Computed values

Formula  Symmetry  Functional  Formation enthalpy [eV atom⁻¹]  experiment
Na2Pb2O3  C2/c  DFT-r2SCAN  -1.4  -
RuSi₂P₂  Cc  DFT-r2SCAN  -0.4  -
ordered Mg₀.₅Zn₀.₅SiO₃  Pbca  r2SCAN+rVV10  -2.8  -
Cs₃Te₂Cl₂  I4/mmm  r2SCAN+rVV10  -1.6  -
ordered K₀.₇₅Na₀.₂₅F  Pm3̄m  DFT-r2SCAN  -2.9  -
AcAgBi₂  P4/nmm  r2SCAN+rVV10  -0.7  -
gamma-nitrate of potash  -  r2SCAN+rVV10  -1.1  KNO3 (Pnma): formation enthalpy = -492.5 kJ/mol (298 K)
KPbCl3  R-3  r2SCAN+rVV10  -1.8  -
ordered Hg₀.₅Zn₀.₅F₂  P2/c  DFT-r2SCAN  -2.1  -
Sr₂LuIn₃O₈  Pmn2₁  DFT-r2SCAN  -2.6  -
NbMo₃  Fm3̄m  DFT-r2SCAN  -0.1  -
lithium strontium orthosilicate (Li₂SrSiO₄)  P3₁21  DFT-r2SCAN  -2.9  -
KNa2Bi  Fm-3m  DFT-r2SCAN  -0.5  -
BaHg₂CdZn  P4/nmm  DFT-r2SCAN  -0.4  -
PtSi₂As₂  Cc  DFT-r2SCAN  -0.4  -
CsBrCl₄  C2/m  DFT-r2SCAN  -0.9  -
α-barium dichromate  -  DFT-r2SCAN  -2.2  -
SrAlTcO₆  F4̄3m  DFT-PBEsol  -2.2  -
Cs₂Au₃Zn₃  P3m1  r2SCAN+rVV10  -0.2  -
Li₂PtAg₂  R3̄m  DFT-r2SCAN  -0.3  -
Ge2PoI2  R-3m  HSE06+D3  -0.1  -
MgHfAs₂  R3̄m  DFT-r2SCAN  -0.9  -
Ta₄NiC  P4/mcc  DFT (LDA)  -0.2  -
BaMgIn3  I-4m2  DFT-PBEsol  -0.4  -